1. triclinic magnesium ruthenium molybdenum oxide Mg7RuMo16O56 (space group P1, #1): hybrid DFT (HSE06) computed band gap 2.51 eV
2. rhombohedral WSi2P4 (space group R3m, #160): hybrid DFT (HSE06) computed band gap 0.76 eV
3. rhombohedral Mg3YCa3LiSeS7 (space group R3m, #160): DD-r2SCANH with spin-orbit coupling computed band gap 3.98 eV
4. monoclinic cesium indium telluride CsInTe2 (space group C2/c, #15): hybrid DFT (HSE06) computed band gap 2.31 eV [observed: CsInTe2 (I4/mcm): band gap = 2.16 eV]